DFT results

DFT-HSE06 run on Mg3Si6P8 [P4_332], magnesium vacancy, Wyckoff position 8c at (0.49, 0.49, 0.49) (remark: further charges may be stable) finished: (0/1-) defect level above the top of the valence band = 0.82 eV, (0/1-) defect level below the bottom of the conduction band = 1.87 eV, (1-/2-) defect level above the top of the valence band = 1.10 eV, (1-/2-) defect level below the bottom of the conduction band = 1.59 eV